Simulation summary

ThCl4 [I41/a]; r²SCAN+D4; E_f: -2.58 eV per atom [measured: formation enthalpy -1186.8 kJ/mol (tetragonal, 298 K)]
Zn5Lu3Cs2Ge5 [P3m1]; DFT-r2SCAN; E_f: -0.45 eV per atom
La3SnC [Pm-3m]; r²SCAN+rVV10; E_f: -0.63 eV per atom
TlCs3Cl4 [Fmm2]; DFT-r2SCAN; E_f: -1.97 eV per atom
CaSi2H4I2 [Fmm2]; rev-vdW-DF2; E_f: -0.48 eV per atom
Mg9Se8I2 [P-3m1]; r²SCAN+rVV10; E_f: -1.42 eV per atom
Ca2Ag2SbAs [P3m1]; DFT-r2SCAN; E_f: -0.81 eV per atom
LuBe5 [P6/mmm]; DFT-r2SCAN; E_f: -0.17 eV per atom